## gas-phase reaction GaH2(NMe2) → GaH3 + MeN=CH2
r²SCAN-D4//PBE0-D3(BJ) results
remark: not checked against measurements; the saddle lies below the separated products
single-step enthalpy barrier at 298 K: 146.8 kJ mol⁻¹

## initially bare Ru(0001), after adsorbing 15.9 H per nm², removal of one surface atom as Ru(g), 0.76 nm² cell
r²SCAN+rVV10 results
remark: not checked against measurements; an upper bound
energy of removal at the most favourable site found, using surface ligands where any are needed: 8.56 eV

## electron-induced heterolytic dissociation RuH2(CO) → RuH2⁻ + CO⁺ in the gas phase
CCSD(T)//ωB97X-D3(BJ) results
remark: not checked against measurements
reaction threshold energy from thermochemistry at 0 K: 15.45 eV

## amorphous In-Ga-Zn-O (In:Ga:Zn = 2:3:1), defect-free quenched configuration #1
LAK ΔSCF on r²SCAN geometries results
remark: such values missed their lab check; a learned potential made the glass
change in the mean O 1s − In 3d binding energy difference relative to crystalline In2O3: 0.30 eV
change in the site-averaged binding-energy spacing ΔEB(O 1s − Ga 2p) on going from crystalline β-Ga2O3 to the sample: -0.35 eV
change in the mean O 1s − Zn 2p binding energy difference relative to crystalline ZnO: -0.10 eV